Q: What does GGA-PBEsol give for rhombohedral Mo$_{2}$SnC (#160)?
A: The formation energy is -0.04 eV/atom.

Q: What does GGA-PBEsol give for orthorhombic Ir$_{2}$AgRu$_{4}$ (#44) (at a pressure of 2 GPa)?
A: The density of states within about 0.2 eV of the Fermi level is 0.955 states/eV per atom.

Q: What does r²SCAN+D3(BJ) give for trigonal HfVZr$_{3}$S$_{10}$ (#156)?
A: The largest spin moment on one atom is 1.424 μB.

Task: estimate the PET-OMat-S (machine-learned potential) result for tetragonal K$_{2}$ZnCl$_{2}$Br$_{2}$ (#139).
Answer: elastic constant C44 5.00 GPa, Poisson's ratio (Hill average) 0.309, longitudinal speed of sound in a polycrystal 3.066 km/s, transverse speed of sound in a polycrystal 1.611 km/s and elastic Debye temperature 173.0 K

Q: What does GGA-PBEsol give for rhombohedral Mo$_{5}$Al$_{2}$ (#166) (fixed Fe$_{5}$Al$_{2}$ cell)?
A: The density of states within about 0.2 eV of the Fermi level is 0.490 states/eV per atom.

Q: What does GGA-PBEsol give for tetragonal TiVO$_{4}$ (#119) (ε$_{biax}$ = -1.5% in the (001) plane)?
A: The net magnetic moment is 0.16 μB/atom.

Task: estimate the PET-OMAD-S (machine-learned potential) result for tetragonal MgInAlTe$_{4}$ (#82).
Answer: bulk modulus 21 GPa

Q: What does r²SCAN+SOC give for LaY3Ag2 (P4/mmm)?
A: The density of states within about 0.2 eV of the Fermi level is 1.040 states/eV per atom.

Task: estimate the GGA-PBEsol result for monoclinic Na$_{6}$CdSn$_{2}$ (#12) (at a pressure of 6 GPa).
Answer: volume 22.8 Å³/atom

Q: What does DD-RSH-CAM give for Al2SSeTe (Cm, monoclinic) (on the lattice of Ga2SSeTe)?
A: The calculated band gap is 2.47 eV.

Task: estimate the r²SCAN result for rhombohedral BaBi$_{2}$HfO$_{6}$ (#146) (fixed SrBi$_{2}$HfO$_{6}$ cell).
Answer: onset of strong absorption (10 per μm) 3.470 eV, reflectance at 589 nm 18.03 %, refractive index at 589 nm 2.476, extinction coefficient at 589 nm 0.000, refractive index at 193 nm 2.137 and extinction coefficient at 193 nm 1.500

Q: What does GGA-PBEsol give for trigonal TaMoCN (#156) (ε$_{biax}$ = -1% in the (0001) plane)?
A: The volume is 10.4 Å³/atom.

Task: estimate the r²SCAN result for orthorhombic Hf$_{4}$CN$_{3}$ (#65) (fixed Ti$_{4}$CN$_{3}$ cell).
Answer: density of states within about 0.2 eV of the Fermi level 0.213 states/eV per atom

Task: estimate the r²SCAN+rVV10 result for tetragonal Y$_{2}$Co$_{5}$P$_{2}$ (#123).
Answer: net magnetic moment 0.14 μB/atom

Q: What does GGA-PBEsol give for α′-Ga$_{2}$S$_{3}$ (#9) (ε$_{biax}$ = +3.6% in the (001) plane) (remark: doubtful: two programs disagree under PBEsol)?
A: The hole mass (harmonic mean over directions) is 1.199 m_e and the energy relative to the unstrained cell is 8.898 meV/atom.

Task: estimate the PET-MAD-S 1.6 (machine-learned potential) result for hexagonal ZrAgSn (#189) (fixed ZrAgAl cell).
Answer: shear modulus (Hill average) 38.50 GPa, Young's modulus (Hill average) 108.0 GPa, elastic constant C11 224.1 GPa, elastic constant C12 169.1 GPa, elastic constant C13 163.8 GPa and elastic constant C33 217.1 GPa

Task: estimate the r²SCAN+D3(BJ) result for monoclinic SrCaSb$_{4}$O$_{8}$ (#8).
Answer: volume 17.1 Å³/atom

Task: estimate the r²SCAN result for monoclinic SnGe$_{5}$Se$_{5}$Te (#10) (at a pressure of 2 GPa).
Answer: longest distance from Te to its first shell of neighbours 2.892 Å and change in volume -3.186 %

Q: What does GGA-PBEsol give for tetragonal LiCd$_{2}$GaSe$_{4}$ (#82)?
A: The formation energy is -0.72 eV/atom.

Q: What does SevenNet-0 (machine-learned potential) give for tetragonal ScAsSb (#129)?
A: The volume is 22.3 Å³/atom.

Task: estimate the SevenNet-l3i5 (machine-learned potential) result for rhombohedral CdZn$_{3}$GeO$_{6}$ (#160) (remark: without LO-TO splitting).
Answer: highest zone-center phonon frequency 577 cm-1

Task: estimate the GGA-PBEsol result for orthorhombic Ag$_{2}$CdSnSe$_{4}$ (#39).
Answer: energy relative to the I-42m order 59.54 meV/atom

Task: estimate the MS0 result for Zr2FeSi2 (C2/m) (-1.5% uniaxial strain along [001], other dimensions held).
Answer: density of states within about 0.2 eV of the Fermi level 0.435 states/eV per atom

Task: estimate the r²SCAN result for rhombohedral HgInPS (#160).
Answer: bulk modulus 62 GPa